Calculations on the elementary step acac* + N2H4* -> Hacac* + NH2NH* on the Mo(321) surface (Hacac: acetylacetone (enol), acac: acetylacetonate) with RPBE//rev-vdW-DF2 (remark: not checked against measurements) yield an energy of reaction with all species adsorbed separately of -0.02 eV.
With r2SCAN+rVV10, we obtain for the reaction HfCl4 → HfCl3* + Cl* at a full inhibitor layer of ethanol (bound by EtOH → C2H5O* + ½ H2; 5.4 per nm²) on bare Co(0001) (1.47 nm² cell) (remark: not checked against measurements; the inhibitors move aside, over an unknown barrier) a reaction energy to the adsorbed products, relative to the separated reactants of -0.91 eV.
Calculations on the reaction O-H* + O-SiH(NMe2)2* → (O)2SiH(NMe2)* + HNMe2 (later ligand exchange; following O-H* + SiH(NMe2)3 → O-SiH(NMe2)2* + HNMe2; the grafted Si is bonded to one O of the surface) on amorphous InGaZnO4 with an areal OH density of 6.9 groups/nm² (cell cross-section 1.16 nm² parallel to the surface) with rev-vdW-DF2//r2SCAN+rVV10 (remark: not checked against measurements; one patch of a glass that a learned potential made) yield a reaction energy to separated products at the most favorable site found of 0.21 eV.
Calculations on CH3NHCH2CH2N(CH3)CH3_ads → CH3N(CH3)CH2CH2NCH3_ads + H_ads on silicon-terminated CoSi2(111) with r2SCAN+rVV10//rev-vdW-DF2 (remark: not checked against measurements) yield an energy of reaction with all species adsorbed separately of -0.33 eV.
With rev-vdW-DF2//r2SCAN+rVV10, we obtain for the reaction Cl* + SiMe3(NMe2) → NMe2* + SiMe3Cl (SiMe3(NMe2) = (dimethylamino)trimethylsilane) on chlorinated (-111) surface of monoclinic HfO2 with terminal and bridging Cl coverages of 2.3 and 6.9 nm⁻², respectively (cell footprint 1.31 nm²) (remark: not checked against measurements; includes the strain of a crowded layer) a reaction energy to the adsorbed products, relative to the separated reactants of 0.17 eV, an energy of the separated products relative to the separated reactants of 0.52 eV and an energy of desorption of the volatile product of 0.35 eV.
With optB88-vdW//rev-vdW-DF2, we obtain for AlHF_ads → AlH_ads + F_ads on aluminum-terminated Al3Ti(110) (remark: this method puts whole depositions too far uphill) an energy of reaction with all species adsorbed separately of 0.44 eV.
Calculations on the reaction Ru(C2H5)Cp(CO)2* + O* → Ru(C2H5)(CO)2* + cyclo[CH(O)CHCHCHCH]* on Ru(10-15) with rev-vdW-DF2 (remark: this method puts whole depositions too far uphill) yield an energy of reaction with all species adsorbed separately of -0.48 eV.
With r2SCAN+rVV10//rev-vdW-DF2, we obtain for the surface reaction Al(C2H5)2Br(a) → Al(C2H5)Br(a) + C2H5(a) over Al-terminated TiAl(110) (γ phase) (remark: this method puts whole depositions too far uphill; the slab's lower magnetic state isn't used) an energy of reaction with all species adsorbed separately of 0.03 eV.
With rev-vdW-DF2//r2SCAN+rVV10, we obtain for the reaction O-H* + MoO2Cl2 → O-MoO2Cl* + HCl at a full inhibitor layer of (3-aminopropyl)triethoxysilane (bound by APTES + H* → SiC7H18NO2* + C2H6O; 1.4 per nm²) on a-SiO2 slab with 4.1 surface OH per nm² (cell footprint 1.45 nm²) (remark: not checked against measurements; one patch of a glass that a learned potential made; the slab has a lower form) a reaction energy to the adsorbed products, relative to the separated reactants of 0.20 eV.
With rev-vdW-DF2//r2SCAN+rVV10, we obtain for the reaction H* + H* → H2(g) (recombinative desorption) at neighbouring atoms of two dimers in one row (Si-H and Si-H) on otherwise clean Si0.25Ge0.75(001)-(2×1) coherently strained to Si (−3.0% strain) (cell cross-section 2.36 nm² parallel to the surface) (remark: not checked against measurements; a state with two lone dangling bonds may have a lower, spin-polarized form; one random arrangement of the alloy) an energy of reaction to the separated products of 1.46 eV, a reaction energy, final state = products on the surface before desorption of 1.39 eV and an energy required to desorb the gaseous product of 0.07 eV.
With HSE06-D3(BJ)//r2SCAN+rVV10, we obtain for the ligand transfer O* + PCl3 → O-PCl2* + Cl*, which hands Cl to a top Zn atom (originally bonded to 3 O) on adsorbate-free wurtzite ZnO(10-10) (simulation cell with a 1.34 nm² cross-section parallel to the surface) (remark: not checked against measurements) an energy of reaction, separated reactants to product of -3.07 eV.
Calculations on H2O2* + Cl* → OOH* + HCl* on Rh(111) with RPBE//rev-vdW-DF2 (remark: not checked against measurements; a bond is so stretched that an adsorbate may be little more than its pieces) yield an energy of reaction with all species adsorbed separately of 1.19 eV.
With r2SCAN+rVV10, we obtain for the reaction N-H* + Ru(cymene)(chd) → N-Ru(cymene)(chd·H)* (Ru(cymene)(chd) = (1,3-cyclohexadiene)(p-cymene)ruthenium) at a full inhibitor layer of acetylacetone (enol) (bound by Hacac + NH2* → C5H7O2* + NH3; 3.4 per nm²), less one molecule per cell, on amorphous Si3N4 surface with 4.3 NH2 nm⁻² and 4.3 NH nm⁻² (cell footprint 1.16 nm²) (remark: not checked against measurements; a spectator ligand has slipped on or left its metal; its edge-sharing tetrahedra may be unusually reactive; one patch of a glass that a learned potential made; other bonds change too; the slab has a lower form) a reaction energy to the adsorbed products, relative to the separated reactants of 0.76 eV.
Calculations on the reaction Ge (second layer) + Si (top layer) → Ge (top layer) + Si (second layer) (direct exchange between the top two layers; the two bonded atoms swap places directly, with no adatom or vacancy to help) on clean Si(001)-(2×1) under −1.5% biaxial strain (cell cross-section 2.29 nm² parallel to the surface) with RPBE//r2SCAN+rVV10 (remark: not checked against measurements; a bare dimer is flat rather than buckled in some state) yield a reaction energy, E(products) − E(reactants) of -0.24 eV and a reaction energy into the product at the optimal site identified of -0.42 eV.
With optB88-vdW//rev-vdW-DF2, we obtain for the step in which adsorbed MoCl5 and adsorbed SiI3 react to give adsorbed MoCl4 and adsorbed SiClI3 on Si-terminated tetragonal MoSi2(112) (remark: this method puts whole depositions too far uphill; an adsorbate has partly split) an energy of reaction with all species adsorbed separately of -0.20 eV.
With r2SCAN+rVV10//rev-vdW-DF2, we obtain for Al(iPr-amd)(C2H5)* → Al(C2H5)* + iPr-amd* on Al/Ni-terminated NiAl(110) (iPr-amd: N,N'-diisopropylacetamidinate) (remark: this method puts whole depositions too far uphill) an energy of reaction with all species adsorbed separately of 0.40 eV.